DFT results

As2Sb2Te2Se (P2_1/m, #11) | LDA (remark: doubtful: it includes the strain energy of another functional's geometry) | energy of mixing from As2Sb2Te3 and As2Sb2Se3 in the R-3m structure 14.57 meV/atom